DFT results

## Nb3 Sn2 V4 (space group P-3m1)
DFT-r2SCAN results
σ_abs/V for a small spherical nanoparticle in water at λ = 400–700 nm: 8.2 μm²/μm³
σ_abs/V for a small spherical nanoparticle in water at λ = 700–1350 nm: 3.6 μm²/μm³